PBE run on zinc-blende SiGe (F-43m), (110) surface, 11.9 Å film, hydrogen-capped finished: calculated E_g (direct) = 1.022 eV
r2SCAN run on NbWHfTiO8 (#6) finished: E_form = -2.89 eV per atom
PBEsol run on chalcopyrite AgGaTe2, Ti_Ga center, 1/8 substitution finished: net magnetic moment of the simulation cell (spin only) = 0.993 μB, largest atomic spin magnetic moment = 0.746 μB
RPBE+D3 run on MgCdSSe(11-20) slab (#156), film thickness 12.5 Å (remark: doubtful: it includes the strain energy of another functional's geometry) finished: specific surface energy = 0.51 J m-2